First-principles data

## m-hafnium oxide, (W_{Hf}–Si_{Hf}) defect complex, charge +1, spin 1/2, about C1 symmetry, nucleus: O with 1 W at 2.00 Å and 2 Hf at 2.07 to 2.15 Å, 2.0 Å from the atom with the most spin
hybrid DFT (HSE06) results
principal component of A(¹⁷O) with the smallest absolute value: 6.32 MHz
¹⁷O principal hyperfine coupling constant (middle by magnitude): 7.86 MHz
¹⁷O HFC principal value Aii (greatest in magnitude): -9.78 MHz
core-polarisation term of the isotropic ¹⁷O HFCC: 2.39 MHz

## α-alumina in R-3c, #167, (Zr_{Al}–Y_{Al}) defect complex, charge -1, spin 1, about C1 symmetry, nucleus: O with 2 Al at 1.74 to 1.83 Å, 1 Zr at 2.10 Å and 1 Y at 2.21 Å, 2.1 Å from the atom with the most spin
hybrid DFT (HSE06) results
principal component of A(¹⁷O) with the smallest absolute value: 1.40 MHz
¹⁷O principal hyperfine coupling constant (middle by magnitude): 2.55 MHz
¹⁷O HFC principal value Aii (greatest in magnitude): 7.02 MHz
core-polarisation term of the isotropic ¹⁷O HFCC: 1.01 MHz